DFT results

DFT-PBEsol predicts that HfSiO<sub>4</sub> (hafnium silicate) (No. 3) has an average Hf-site bond length (4 nearest neighbors) of 1.949 Å.